First-principles data

Task: estimate the DFT (r2SCAN) result for an O atom (bonded to 1 In, 1 Ga and 2 Zn; 3.09 Å from the defect) at interstitial H (charge -1; as a hydroxyl; nearest metals Ga at 2.3 Å, Ga at 2.3 Å, Zn at 2.4 Å, Zn at 2.5 Å and In at 3.2 Å) in a-InGaZnO4 cooled at a rate of 270 × 10¹² K/s (remark: not checked against measurements; a learned potential made the glass; metals trap two of the electrons, and in HSE06 such forms are almost never as stable as charge +1; includes a lasting rearrangement of the glass; without the cell's charged background, about 0.2 eV higher per unit of positive charge; with the core hole its sign may differ).
Answer: O 1s XPS binding energy shift (initial-state approximation) referenced to the mean of all O sites in the defect-free film 0.18 eV and initial-state contribution to the O 1s binding energy shift, referenced to the same atom with no defect present -0.68 eV

Q: What does transition-state theory on r²SCAN+rVV10 give for tetrakis(ethylmethylamido)hafnium adsorbed on a full inhibitor layer of butylphosphonic acid (bound by BuPO3H2 + OH* → PC4H10O3* + H2O; 3.4 per nm²) on a-SiO2 with a surface OH coverage of 4.1 per nm² (supercell area of 1.45 nm²) (remark: not checked against measurements; one patch of a glass that a learned potential made; the slab has a lower form; with estimated vibrations)?
A: The Arrhenius activation energy Ea,des for desorption of the intact molecule, T = 250 °C is 0.85 eV, the log10(ν_des / s⁻¹) for desorption of the intact molecule at 250 °C is 20.4, the log10 k_des (k_des in s⁻¹) for desorption of the intact molecule at 150 °C is 10.3 and the log10 k_des (k_des in s⁻¹) for desorption of the intact molecule at 250 °C is 12.2.

Task: estimate the DFT (r2SCAN) result for a Sn-for-Hf substitution (Sn_Hf) in monoclinic hafnia (net charge -2 e).
Answer: shortest Sn–O interatomic distance 2.13 Å, bond-stretching force constant k between Sn and its nearest O neighbor 5.3 eV/Å², Sn–O distance to the 2nd nearest O atom 2.16 Å, bond-stretching force constant between tin and its 2nd closest oxygen atom 4.0 eV/Å², separation between tin and its 3rd closest neighbouring oxygen atom 2.27 Å and k_stretch(Sn–O) for the 3rd nearest O 1.7 eV/Å²

Task: estimate the DFT (r2SCAN) result for Ta at the (11-24)[1-100] symmetric tilt grain boundary in hcp Ru (most stable site, one solute atom per 0.65 nm²).
Answer: solute-to-nearest-Ru distance for the Ta solute 2.74 Å, Bader charge on the Ta solute atom 1.37 e and V_Vor(Ta solute) 16.0 Å^3